Within GGA-PBEsol, Mg2CdZn3O6 [P3m1] (-0.8% biaxial strain in the (10-10) plane) is found to have a strain energy per atom of 1.213 meV/atom and a direction-averaged in-plane stress σ_ip (positive for tension) of -2.432 GPa. RbCO3 [R-3c] (-1.2% biaxial strain in the (11-20) plane) was studied in GGA-PBEsol, where its strain energy per atom equals 0.373 meV/atom and its direction-averaged in-plane stress σ_ip (positive for tension) equals -0.269 GPa. CdZnTe2 [Pmm2] (+2% biaxial strain in the (001) plane, other dimensions held) was studied in GGA-PBEsol, where its strain energy per atom equals 7.175 meV/atom and its direction-averaged in-plane stress σ_ip (positive for tension) equals 1.778 GPa. 4H-SiC (+0.8% uniaxial strain along [11-20]) was studied in LDA, where its strain energy per atom equals 0.932 meV/atom and its uniaxial normal stress (compression negative) equals 3.772 GPa. Within GGA-PBEsol, zinc-blende CdTe [F-43m] (+1.12% shear strain between [001] and [110]) is found to have a strain energy per atom of 0.265 meV/atom and a shear stress of 0.222 GPa. TiSi4C5 [I-4] (+3.6% biaxial strain in the (001) plane) was studied in MS0, where its strain energy per atom equals 29.02 meV/atom and its direction-averaged in-plane stress σ_ip (positive for tension) equals 11.46 GPa. Within GGA-PBEsol, chalcopyrite CuGaS2 (+1.5% biaxial strain in the (001) plane, other dimensions held) is found to have a strain energy per atom of 4.712 meV/atom and a direction-averaged in-plane stress σ_ip (positive for tension) of 2.663 GPa. Within LDA, Be2Mg2Se3Te [R3m] (-1% uniaxial strain along [1-100]) is found to have a strain energy per atom of 0.486 meV/atom and a uniaxial normal stress (compression negative) of -0.685 GPa. Within PET-OMat-S (machine-learned potential), MgZn2SeTe2 [Imm2, #44] (+4.5% shear strain between [100] and [010]) is found to have a strain energy per atom of 2.225 meV/atom and a shear stress of 0.547 GPa. Within GGA-PBEsol, TlPF6 [R-3m, #166] (+0.8% biaxial strain in the (0001) plane) is found to have a strain energy per atom of 0.176 meV/atom and a direction-averaged in-plane stress σ_ip (positive for tension) of 0.228 GPa. Li2SnO3 [Cmmm, #65] (-1.2% uniaxial strain along [100]) was studied in GGA-PBEsol, where its strain energy per atom equals 1.186 meV/atom and its uniaxial normal stress (compression negative) equals -3.086 GPa. Within r²SCAN, MgBi4O8 [P-1] (+2% biaxial strain in the (001) plane, other dimensions held) is found to have a strain energy per atom of 7.993 meV/atom and a direction-averaged in-plane stress σ_ip (positive for tension) of 4.018 GPa. Within r²SCAN, In2Al5As4P3 [R3m, #160] (+1% biaxial strain in the (0001) plane) is found to have a strain energy per atom of 2.364 meV/atom and a direction-averaged in-plane stress σ_ip (positive for tension) of 1.601 GPa. Within r²SCAN, GeSi7 [Pmm2, #25] (+1% uniaxial strain along [001]) is found to have a strain energy per atom of 0.819 meV/atom and a uniaxial normal stress (compression negative) of 1.325 GPa. Within PET-OMat-S (machine-learned potential), CeCuGe [P63/mmc] (+1.6% biaxial strain in the (0001) plane) is found to have a strain energy per atom of 3.755 meV/atom and a direction-averaged in-plane stress σ_ip (positive for tension) of 1.808 GPa. AlRhF6 [R-3, #148] (+1.5% uniaxial strain along [1-100]) was studied in GGA-PBEsol, where its strain energy per atom equals 0.502 meV/atom and its uniaxial normal stress (compression negative) equals 0.951 GPa. MgHgS2 [P-4m2, #115] (-1% uniaxial strain along [100]) was studied in GGA-PBEsol, where its strain energy per atom equals 0.366 meV/atom and its uniaxial normal stress (compression negative) equals -0.486 GPa. Within r²SCAN, CsRbTeF6 [P3] (+1% biaxial strain in the (0001) plane) is found to have a strain energy per atom of 0.497 meV/atom and a direction-averaged in-plane stress σ_ip (positive for tension) of 0.428 GPa. Within GGA-PBEsol, TiIrCoGe [I-4m2, #119] (+1% uniaxial strain along [001]) is found to have a strain energy per atom of 1.016 meV/atom and a uniaxial normal stress (compression negative) of 2.513 GPa. MgAg2Cu [I4/mmm] (+2.4% biaxial strain in the (110) plane) was studied in HSE (remark: doubtful), where its strain energy per atom equals 8.644 meV/atom. 2H-ZnSe (-3% biaxial strain in the (10-10) plane) was studied in Stillinger-Weber (force field), where its strain energy per atom equals 14.19 meV/atom and its direction-averaged in-plane stress σ_ip (positive for tension) equals -3.547 GPa. wurtzite MgTe (+3% biaxial strain in the (0001) plane) was studied in PET-MAD-S 1.6 (machine-learned potential), where its strain energy per atom equals 11.40 meV/atom and its direction-averaged in-plane stress σ_ip (positive for tension) equals 1.755 GPa. FrAgCu2Se2 [C2/m, #12] (-2% biaxial strain in the (010) plane) was studied in GGA-PBEsol, where its strain energy per atom equals 2.748 meV/atom and its direction-averaged in-plane stress σ_ip (positive for tension) equals -0.752 GPa. Cs5F4Cl [C2/m] (+2.25% shear strain between [100] and [010]) was studied in GGA-PBEsol, where its strain energy per atom equals 0.615 meV/atom and its shear stress equals 0.301 GPa.